Computed values

According to HSE06 ΔSCF on r²SCAN geometries, a Ga atom (with a share of the trapped electrons; neighbours O at 1.89, 1.93 and 1.93 Å; nearest metal In at 2.64 Å; 3.13 Å from the defect) at interstitial H (charge -1; as a hydroxyl; nearest metals Ga at 2.4 Å, Zn at 2.6 Å, In at 2.8 Å, Ga at 3.1 Å and Zn at 3.3 Å) in amorphous InGaZnO4 (remark: not checked against measurements; a learned potential made the glass; metals trap two of the electrons, and in HSE06 such forms are almost never as stable as charge +1; includes a lasting rearrangement of the glass; without the cell's charged background, about 0.2 eV higher per unit of positive charge) has a ΔEB(Ga 2p) with respect to the pristine-film Ga average of -0.17 eV. According to one-shot HSE06 on r²SCAN+rVV10 orbitals and geometries, a free-standing (101) slab of tetragonal (P42/nmc) HfO2 with 6 cation layers (indexed on a 3.6 × 3.6 × 5.2 Å cell, bare, doped with 2 N for O and 1 O vacancy per 45 Å² cell, dopants in the outermost cation layer) (remark: not checked against measurements; the doped film is only metastable) has a nitrogen doping energy ΔE for film + NH3 → doped film + H2O of 2.347 eV per N.